Relaxed structures from a DFT study of N on O's site near the interface of amorphous Al2O3 on amorphous InGa3Zn2O8

They can include metastable forms and reference structures, such as a clean host or a free molecule. Learned potentials proposed many of the starting structures, and made any amorphous part.

A periodic cell (Al104Ga60In20NO315Zn40, charge +4, net moment 1 μB), relaxed in HSE06:
540
Lattice="11 11 0 -11 11 0 0 0 25.3497" pbc="T T T"
Ga -2.618 3.928 0.216
O -3.154 9.354 0.195
O 7.852 9.362 0.225
O 0.289 9.9 0.282
Ga -2.679 14.942 0.261
O 0.269 20.89 0.275
In 2.551 3.886 0.352
In 2.546 14.87 0.412
O 5.59 7.161 0.628
Zn -3.539 11.278 0.615
Zn -7.417 11.664 0.648
O -5.389 7.163 0.676
Zn 7.472 11.299 0.712
Zn 3.625 11.66 0.704
Ga -1.429 9.094 0.904
Ga -5.451 16.232 0.947
Ga -1.429 20.088 0.914
Ga 3.47 7.307 0.987
Ga 5.536 16.219 0.971
Ga 3.413 18.311 1.011
O 3.693 5.436 1.12
O -2.078 5.499 1.126
O 3.676 16.448 1.134
O -2.06 16.484 1.117
In -0.044 6.192 1.206
O 1.525 7.699 1.177
O -5.161 14.191 1.159
O 5.787 14.175 1.221
In -0.031 17.195 1.233
O 1.498 18.714 1.195
O -2.005 2.857 1.591
Zn -0.058 2.883 1.608
O -8.015 13.302 1.637
O -1.999 13.832 1.566
Zn -0.048 13.894 1.644
O 0.344 0.995 1.704
O -7.725 10.119 1.744
O 0.358 12.011 1.741
O 2.971 13.284 1.704
O 3.271 10.138 1.822
Zn 1.448 9.63 1.887
Zn -9.572 9.703 1.883
O -2.04 10.537 2.12
O 8.947 10.537 2.146
O 6.237 11.35 2.239
O -4.733 11.374 2.168
O 0.69 4.499 2.315
O -1.163 7.801 2.296
O -1.151 18.793 2.31
O 0.716 15.498 2.357
Ga -4.963 13.119 2.598
Zn -2.73 6.401 2.75
Ga 5.999 13.101 2.656
Zn -2.725 17.403 2.732
O -5.057 5.51 2.82
O -7.083 7.81 2.764
O 3.951 7.783 2.771
O -5.013 16.523 2.794
O -3.778 7.996 3.113
O 7.23 7.976 3.132
Ga -0.733 11.391 3.087
Ga 10.265 11.414 3.083
Zn -2.327 3.651 3.271
Ga -5.409 7.288 3.348
Zn -2.267 14.617 3.26
Ga 5.604 7.278 3.442
In -3.74 10.011 3.429
Ga -8.193 13.045 3.422
Ga -7.162 9.905 3.458
Ga 3.862 9.887 3.516
In 7.269 9.986 3.47
Ga 2.777 13.004 3.483
O 0.338 9.84 3.565
O 0.336 20.857 3.566
O -6.362 13.592 3.828
O 0.874 6.758 3.902
Ga -0.369 8.098 3.935
O -3.742 13.475 3.945
O 4.597 13.554 3.905
Zn -6.284 15.628 3.891
O 0.919 17.753 3.921
Ga -0.328 19.102 3.944
Ga 1.187 4.841 4.039
O 7.236 13.475 3.958
Zn 4.738 15.584 3.958
O -8.135 11.392 4.129
Ga 1.209 15.846 4.091
O 2.899 11.373 4.25
O -2.248 16.214 4.243
O -1.077 1.818 4.264
O -2.372 5.226 4.301
Zn 2.745 7.125 4.258
O -1.033 12.826 4.259
Zn 2.774 18.159 4.305
O 5.423 9.67 4.437
O -5.597 9.772 4.399
O 1.694 2.955 4.524
O 3.028 5.21 4.599
O 1.704 13.955 4.603
O 3.051 16.218 4.72
O -8.073 8.947 5.015
O 2.961 8.871 5.027
Zn 1.557 10.238 5.045
O -2.449 10.677 4.954
O 8.515 10.676 5.001
Zn -9.439 10.374 5.062
O -5.905 7.23 5.17
Ga -2.724 12.515 5.203
Ga 8.214 12.513 5.218
O 5.154 7.13 5.272
Ga -5.536 13.502 5.521
O -1.044 8.103 5.616
Ga 5.338 13.428 5.631
O -5.084 15.303 5.647
O -1.023 19.037 5.616
O 5.799 15.224 5.728
Zn -0.365 2.896 5.785
O 0.417 4.707 5.767
Zn -0.228 13.833 5.815
O 0.455 15.707 5.83
Ga 4.597 8.771 6.013
Ga -6.423 8.872 5.966
O -4.394 12.203 6.116
In -3.133 15.904 6.094
In -3.247 4.932 6.195
O 6.536 12.158 6.151
In 2.338 3.864 6.438
O -2.315 2.838 6.51
Zn -0.348 6.372 6.521
O -2.241 13.857 6.493
Zn 4.786 16.91 6.471
Zn -0.32 17.363 6.544
Zn 4.809 5.762 6.592
In 2.386 14.989 6.553
O 0.52 21.317 6.635
In -2.039 9.552 6.695
In 9.042 9.575 6.707
O -6.983 13.506 6.685
O 0.836 10.522 6.752
O 3.872 13.339 6.822
O 4.461 10.364 7.034
O -6.531 10.474 6.995
Zn 2.145 11.859 7.245
O 7.026 9.148 7.279
O -4.017 9.195 7.25
Ga -4.761 10.865 7.348
O 0.865 2.428 7.357
O -1.891 5.751 7.442
O 1.129 7.273 7.374
Ga 6.236 10.798 7.402
O 1.02 13.489 7.436
O -1.917 16.776 7.447
O 1.275 18.065 7.46
O 3.338 5.151 7.668
O -4.725 6.046 7.711
Zn -9.48 11.594 7.682
Ga 0.821 19.775 7.684
O -6.825 8.057 7.799
Ga 0.825 8.986 7.784
O 3.608 16.121 7.798
O 4.218 7.974 7.884
O -4.773 16.9 7.925
O 8.772 11.248 8.133
O -2.193 11.27 8.058
Zn 2.643 6.781 8.426
Ga -6.59 12.974 8.376
O -0.908 19.82 8.416
O -0.932 9.037 8.518
In -2.93 13.195 8.471
In 7.964 13.225 8.489
Ga 4.439 12.941 8.57
Ga -7.172 9.783 8.655
O 6.087 12.142 8.74
O -4.916 12.215 8.681
Zn 2.806 17.737 8.7
In -4.856 7.839 8.832
O -9.005 9.616 8.788
Ga 3.845 9.719 8.755
In 6.177 7.814 8.857
O 3.174 11.682 8.918
O -7.915 11.86 8.895
Ga 5.421 15.876 8.997
Ga 0.218 2.699 9.079
O -3.928 4.003 9.083
O 2.056 9.33 9.066
Zn -2.288 5.183 9.226
Ga 0.437 13.627 9.206
Zn -2.103 16.031 9.177
Ga -5.326 15.781 9.303
O -3.736 14.887 9.378
O -1.275 14.188 9.511
O -1.441 3.235 9.556
O -5.578 9.711 9.639
O -6.564 14.344 9.633
O 0.167 0.899 9.709
O 5.462 9.673 9.695
Ga -1.402 10.882 9.74
O 4.474 14.339 9.717
O 1.426 3.899 9.761
Ga 9.518 10.994 9.831
Ga -1.465 7.925 9.917
O 0.18 11.888 9.908
O 1.593 14.936 9.862
Ga -1.511 18.962 9.878
O -3.19 7.323 9.991
O -6.111 6.34 10.056
O -3.247 18.493 10.138
O -0.848 6.256 10.271
Zn -9.184 11.029 10.291
Zn 1.85 10.998 10.255
O -1.028 17.255 10.426
O 5.205 6.141 10.461
Zn -4.717 11.254 10.483
Ga 2.887 3.21 10.622
Zn 6.265 11.219 10.63
O -2.787 11.964 10.572
O 8.158 12.035 10.633
O 1.996 17.931 10.601
O 2.19 6.839 10.668
Ga 3.067 14.403 10.893
O -1.175 9.456 11.027
O -1.175 20.505 10.975
In 0.649 5.285 11.221
In 0.695 16.378 11.166
O -8.148 9.772 11.27
O 2.968 9.868 11.357
Ga 3.762 6.169 11.509
O -8.606 12.689 11.521
O 2.448 12.774 11.52
In -1.873 13.586 11.632
In -1.91 2.644 11.694
Zn -2.794 17.38 11.723
Zn -3.252 6.44 11.823
Ga 4.456 17.452 11.846
Ga 2.193 8.361 11.883
Ga 2.118 19.257 11.896
O 3.051 4.508 11.971
O -5.672 11.801 12.111
O 5.316 12.04 12.126
O -0.008 14.508 12.069
O -5.311 14.765 12.074
O 3.552 15.738 12.089
O -0.062 3.476 12.183
O -2.799 4.571 12.164
O -2.741 15.549 12.199
O -4.958 7.164 12.49
Zn -7.411 11.08 12.464
Zn 3.607 11.27 12.508
O -0.752 0.979 12.828
Ga 0.992 1.501 12.782
O 3.577 7.44 12.84
Ga 1.038 12.569 12.753
Ga -1.102 20.213 12.827
Ga -1.095 9.097 12.864
N -5.779 14.16 12.91
O -2.545 7.972 13.049
O 0.664 8.287 12.98
O -0.778 12.151 12.958
O 3.429 18.523 13.009
O -2.532 18.914 12.972
O 0.576 19.346 13.017
O 0.662 5.632 13.301
O 0.613 16.689 13.274
O -9.044 11.069 13.539
O 1.889 11.063 13.514
Ga 6.205 12.864 13.465
O -3.262 13.323 13.499
Ga -4.595 12.044 13.557
O 8.051 13.161 13.641
Zn 3.194 3.648 13.679
Ga -4.237 8.429 13.715
O 6.013 14.692 13.674
Al -3.192 4.169 13.841
Al 0.277 15.06 13.805
Zn 4.161 15.179 13.802
O 6.684 10.268 13.925
Al -2.859 15.045 13.86
O 1.447 2.776 14.028
Al 0.135 4.082 13.951
O 1.462 13.784 14.028
Ga 7.206 8.579 14.124
O -4.318 10.294 14.188
Al 0.749 7.047 14.292
Al 0.639 18.085 14.309
O -1.132 9.952 14.485
O 9.628 10.019 14.467
O -1.502 4.112 14.647
Al 3.829 7.457 14.621
Ga 9.397 11.965 14.588
O -1.289 14.959 14.587
Ga -1.219 11.814 14.743
O -3.526 5.684 14.807
O -3.507 16.455 14.756
O 4.222 5.628 14.897
Al -7.311 7.563 14.868
O 5.773 7.553 14.919
O 3.405 9.241 15.037
O 4.215 16.79 15.02
O -7.561 9.362 15.149
Al 2.067 10.472 15.138
O 2.195 6.847 15.225
O -5.187 7.732 15.193
Al -8.933 10.518 15.182
O -5.435 12.435 15.246
O 5.55 12.464 15.207
O 2.048 17.833 15.282
O -0.613 7.26 15.355
O -0.755 18.343 15.354
Al 6.491 10.987 15.498
O 3.34 14.49 15.544
O 3.301 3.414 15.616
Al -5.143 16.716 15.555
Al -5.125 5.885 15.672
Al -2.2 6.504 15.74
O -0.449 1.998 15.808
O 0.916 4.355 15.767
Al 1.635 13.517 15.819
Al -2.308 17.529 15.777
Al 1.459 2.536 15.893
Al 2.613 5.182 15.862
O 8.07 8.265 15.892
O -2.653 11.456 15.92
O 0.887 15.306 15.854
Al 2.564 16.182 15.878
Al -0.943 8.954 16.018
Al -4.427 11.133 15.991
O 8.126 11.431 16.001
O 2.449 11.947 16.035
O -0.251 12.897 15.985
Al -1.018 20.06 15.996
O 0.72 20.666 15.993
O 0.772 9.659 16.076
O -8.693 11.996 16.101
O -2.654 8.234 16.163
Al 4.828 13.774 16.243
Al -6.219 13.679 16.294
Al -1.267 3.571 16.413
Al -0.916 14.686 16.369
O 5.745 9.776 16.489
O -5.115 15.08 16.458
O 5.824 15.217 16.506
Al 4.089 9.331 16.669
Al 6.393 8.127 16.815
Al -4.314 8.236 16.848
Al -6.902 9.356 16.83
O -5.224 9.805 16.767
O -2.626 14.028 16.77
O -1.834 16.267 16.899
O -1.997 5.213 16.955
O -6.99 7.638 17.014
O 8.069 13.912 16.984
O -4.171 17.332 17.049
O 4.34 7.648 17.101
O -4.273 6.406 17.231
Al -3.529 15.462 17.264
Al -3.667 4.49 17.399
Al -2.609 12.434 17.384
O 2.709 5.342 17.603
O 3.006 10.173 17.633
Al 8.011 12.266 17.556
O 2.655 16.312 17.618
O -8.094 10.22 17.674
O -4.259 12.044 17.742
O 4.423 12.988 17.721
Al 1.159 20.653 17.74
O 1.581 2.631 17.797
Al 1.271 9.616 17.803
O -6.687 12.937 17.837
O 1.725 13.584 17.771
Al 2.835 12.01 17.928
Al -8.337 12.033 18.023
O -0.816 20.168 17.972
O -0.668 9.127 18.121
O -0.662 3.495 18.169
Al 3.052 6.997 18.183
O 1.561 7.939 18.223
O -0.491 14.503 18.196
Al 2.871 17.983 18.177
O 1.419 18.992 18.236
O 6.586 11.566 18.308
Al 1.342 4.382 18.385
Al 1.34 15.332 18.402
O 6.926 8.469 18.456
O -10.146 11.246 18.494
O -1.435 11.886 18.525
O 9.396 11.903 18.541
Al 0.142 12.827 18.514
Al -0.057 1.867 18.595
O 0.23 5.731 18.563
O -4.049 8.48 18.586
O 1.065 11.223 18.57
O 0.274 16.736 18.636
Al -1.394 16.073 18.933
Al -1.427 5.069 18.963
Al -3.643 6.782 19.022
Al -0.118 7.43 18.97
Al -5.371 12.646 18.992
O -3.335 15.798 18.993
Al -3.613 17.801 18.955
O -1.877 17.882 19.046
Al -0.147 18.427 18.993
O -3.414 4.813 19.121
O -1.886 6.867 19.109
Al -1.411 10.289 19.347
Al 9.574 10.304 19.311
Al 5.242 12.523 19.256
Al 6.479 10.018 19.41
O -6.341 9.248 19.624
O 4.831 9.318 19.656
O 3.527 11.883 19.685
O 3.612 6.774 19.808
Al -4.603 9.722 19.751
O -8.054 11.816 19.85
O 3.497 17.741 19.791
O 2.001 4.259 20.086
O 6.09 6.39 20.076
O -4.749 13.878 20.121
O 2.002 15.207 20.105
O -4.978 6.411 20.157
O 8.09 10.05 20.182
O -2.91 10.179 20.205
O 0.625 12.893 20.236
O 6.085 13.882 20.154
O 0.487 1.939 20.267
O -5.17 11.443 20.262
Al -9.821 11.19 20.408
Al 1.121 11.15 20.472
Al -4.733 15.659 20.543
Al -6.116 7.74 20.629
O -8.924 9.57 20.567
O 2.193 9.718 20.571
Al -7.319 10.37 20.606
O 5.863 11.432 20.633
Al 6.225 15.664 20.57
O -1.106 4.7 20.678
O 0.324 7.475 20.676
Al 5.044 7.803 20.655
Al 3.879 10.401 20.699
O -1.125 15.719 20.657
O 0.225 18.442 20.724
O -0.424 21.345 20.712
O -0.432 10.336 20.775
Al 3.074 5.483 20.854
Al 3.028 16.448 20.867
Al 1.403 3.017 21.243
O 4.502 4.533 21.336
O -4.618 8.731 21.331
Al 1.424 13.994 21.278
O 4.464 15.56 21.413
Al 1.837 8.148 21.544
Al -4.261 12.671 21.513
Al 6.701 12.784 21.502
Al 0.171 5.811 21.556
O 6.407 8.567 21.552
Al 0.124 16.783 21.55
Al 1.772 19.088 21.565
O 1.938 6.258 21.946
O -7.334 8.145 21.91
O 3.707 8.255 21.873
Al 7.749 9.562 21.861
Al -3.236 9.65 21.892
O -3.708 4.848 22.044
O 8.368 13.332 21.984
O -2.597 13.36 21.964
O -3.696 15.879 22.028
O 1.871 17.202 21.954
Al -2.024 4.182 22.136
Al -2.025 15.217 22.108
O -9.865 11.377 22.221
O 1.14 11.414 22.265
O 2.791 13.441 22.293
O -8.23 13.459 22.271
O 0.529 4.007 22.383
O -6.994 10.91 22.37
O 0.471 14.937 22.385
O 4.033 10.931 22.482
Al -0.241 21.171 22.523
Al -0.249 10.219 22.6
O -3.978 11.114 22.639
Al -6.752 14.348 22.627
O -1.796 9.11 22.742
Al 4.251 14.352 22.686
O -1.769 20.027 22.675
O -1.098 6.057 22.764
O 7.234 11.084 22.837
O -5.277 13.412 22.787
O -1.133 16.93 22.833
O 5.731 13.409 22.861
O 0.918 8.845 23.037
Al -8.412 11.809 22.995
O 0.905 19.804 23.047
Al 2.606 11.808 23.059
O 5.086 6.402 23.299
O -5.88 6.388 23.366
Al -4.343 16.788 23.415
Al -4.321 5.74 23.451
Al -1.65 7.491 23.532
Al -6.729 7.865 23.51
Al 4.299 7.918 23.476
Al -5.574 10.783 23.451
Al 5.498 10.814 23.513
Al 8.557 12.338 23.468
Al -1.653 18.453 23.53
Al -2.166 12.78 23.59
O 10.068 11.463 23.837
O -1.658 3.781 23.936
O -0.892 11.567 23.897
O -3.334 7.124 23.977
O -5.513 9.108 24.043
O -1.648 14.593 23.955
O -3.333 18.125 24.002
Al 0.106 3.974 24.053
O 5.482 9.144 24.105
Al 0.126 14.979 24.073
O -6.846 14.473 24.386
O 4.138 14.461 24.439
O 2.979 8.02 24.64
O -8.831 11.521 24.65
O 2.197 11.532 24.712
Al -5.223 13.555 24.719
O 2.958 19.004 24.659
O -4.301 4.571 24.84
Al 1.146 8.392 24.778
O -3.425 12.897 24.83
Al 5.796 13.576 24.789
O -4.281 15.61 24.798
Al 1.119 19.39 24.79
O -5.828 11.822 24.858
O 5.216 11.834 24.929
O 7.607 12.893 24.868
O 0.596 2.588 25.032
O 0.983 5.152 25.001
O -0.651 7.721 24.979
Al -4.349 8.172 25.024
Al 6.66 8.193 25.033
O 0.981 16.16 25.018
O -0.66 18.694 24.981
O 0.64 13.611 25.074
Al 0.457 0.74 25.178
Al 0.498 11.752 25.246
